Simulation summary

Calculations on tin incorporated on the germanium sublattice in cristobalite-like germanium diselenide (I-42d) with r²SCAN+rVV10 with HSE06 band edges yield a zero-phonon line (ZPL) for hole capture at q = -2 of 1.82 eV, a structural relaxation energy after a defect of charge -2 captures a hole of 0.57 eV, a mean energy of the phonons coupled to hole capture by a centre of charge -2 of 15 meV, a HR factor S, lower limit (h⁺ capture, charge state -2) of 39.0, a classical energy barrier for hole capture by multiphonon emission at charge -2 of 0.69 eV and a 300 K emission peak width (FWHM) for capture of a VBM hole by the -2 charge state of 0.41 eV.

With optB88-vdW//rev-vdW-DF2, we obtain for the reaction Ni(iPr-amd)2(g) + 2 SiH3CH3(g) → NiSi2(s) + 2 CH3CH(CH3)NCCH2(g) + 2 CH3CN(g) + 2 C2H2(g) + 9 H2(g) (iPr-amd: N,N'-diisopropylacetamidinate) (remark: this method missed its lab check, putting depositions too far uphill) a ΔE_rxn (electronic) of 11.34 eV, a reaction free energy ΔG(T = 200 °C, pi = 1 bar for each gas) of 1.45 eV, a reaction free energy ΔG(T = 300 °C, pi = 1 bar for each gas) of -0.23 eV and a reaction free energy ΔG(T = 400 °C, pi = 1 bar for each gas) of -1.93 eV.